Computed values

Pt2IrRuLa8 (P2/m, no. 10), neutral La monovacancy (next to 1 Ir and 2 Pt), supercell of 24 atoms by r2SCAN meta-GGA -> mean outward shift of the defect site's first shell of neighbours 0.025 Å, largest shift of a host atom 0.213 Å
SnPdPtRh (Pmmm, no. 47), neutral Rh-on-Sn antisite, supercell of 32 atoms by r2SCAN meta-GGA -> mean outward shift of the defect site's first shell of neighbours -0.035 Å, largest shift of a host atom 0.070 Å
GaMg3 (Pmmn, no. 59), neutral Mg monovacancy (site 1 of 2), supercell of 32 atoms by r2SCAN meta-GGA (remark: doubtful: the cell, or its vacuum, may be too small for this result) -> mean outward shift of the defect site's first shell of neighbours -0.199 Å, largest shift of a host atom 1.027 Å
WMo3Se2Te6 (Cm), neutral Se vacancy (site 1 of 2), 24-atom cell by r2SCAN+rVV10 -> mean outward shift of the defect site's first shell of neighbours -0.017 Å, largest shift of a host atom 0.058 Å
RuCuZn2 (C2/m), neutral Zn-on-Cu antisite, 36-atom cell by r2SCAN meta-GGA -> mean outward shift of the defect site's first shell of neighbours 0.019 Å, largest shift of a host atom 0.037 Å
MgZnSiO4 (Cm), neutral Si vacancy (site 2 of 2), 28-atom cell by r2SCAN meta-GGA -> mean outward shift of the defect site's first shell of neighbours 0.322 Å, largest shift of a host atom 0.660 Å
ZnCdMg2S4 (P3m1, no. 156), neutral Zn monovacancy (site 2 of 2), supercell of 48 atoms by DFT (PBEsol) -> mean outward shift of the defect site's first shell of neighbours 0.098 Å, largest shift of a host atom 0.200 Å
LuNa3Cl6 (R-3, no. 148), neutral Lu-on-Na antisite (site 1 of 2), supercell of 30 atoms by r2SCAN meta-GGA -> mean outward shift of the defect site's first shell of neighbours -0.109 Å, largest shift of a host atom 0.120 Å
CuPdPt2Sc4 (R-3m, no. 166), neutral Pd-on-Pt antisite, supercell of 32 atoms by r2SCAN meta-GGA -> mean outward shift of the defect site's first shell of neighbours 0.010 Å, largest shift of a host atom 0.019 Å
In2PtHf6 (P-62m, no. 189), neutral In monovacancy, supercell of 27 atoms by r2SCAN meta-GGA -> mean outward shift of the defect site's first shell of neighbours -0.133 Å, largest shift of a host atom 0.418 Å
AlTi2O (P6_3/mmc, no. 194), neutral Ti monovacancy, supercell of 32 atoms by r2SCAN meta-GGA -> mean outward shift of the defect site's first shell of neighbours 0.006 Å, largest shift of a host atom 0.097 Å
Ga3Al4P3Sb4 (Cm), neutral Sb vacancy (site 1 of 4), 42-atom cell by DFT (PBEsol) -> mean outward shift of the defect site's first shell of neighbours -0.531 Å, largest shift of a host atom 0.875 Å
Al3PAsSb (C222), neutral P-on-As antisite, 72-atom cell by r2SCAN meta-GGA -> mean outward shift of the defect site's first shell of neighbours -0.062 Å, largest shift of a host atom 0.067 Å
Ga4Al6P5Sb5 (P1), neutral P vacancy (site 1 of 5), 40-atom cell by r2SCAN meta-GGA -> mean outward shift of the defect site's first shell of neighbours -0.147 Å, largest shift of a host atom 0.505 Å
SnGe4Si9 (R3m, no. 160), neutral Ge-on-Si antisite (site 8 of 9), supercell of 42 atoms by r2SCAN meta-GGA -> mean outward shift of the defect site's first shell of neighbours 0.038 Å, largest shift of a host atom 0.047 Å
KCs3Cl4 (Cmmm, no. 65), neutral K monovacancy, supercell of 32 atoms by r2SCAN meta-GGA -> mean outward shift of the defect site's first shell of neighbours 0.356 Å, largest shift of a host atom 0.387 Å